DFT results

compound  symmetry  system  method  result
ordered W0.5Mo0.5S1.5Se0.5  P3m1  (0001) plane strained biaxially by -1.5%  MACE-MPA-0+D3(BJ) (machine-learned potential)  energy relative to the unstrained cell 8.023 meV/atom; mean in-plane stress, positive in tension -4.807 GPa
Sb2SSeTe  R3m  (0001) plane strained biaxially by +1.5%  PBE+D3(BJ)  energy relative to the unstrained cell 3.208 meV/atom; mean in-plane stress, positive in tension 1.278 GPa
Fe2Co3Ni3  Pmmm  (001) plane strained biaxially by +1.5%  MEAM (force field)  energy relative to the unstrained cell 4.274 meV/atom; mean in-plane stress, positive in tension 3.950 GPa
half-Heusler TiCoSb  -  under uniaxial strain of +1.2% in the [110] direction  PBEsol  energy relative to the unstrained cell 1.463 meV/atom; uniaxial stress, positive in tension 2.387 GPa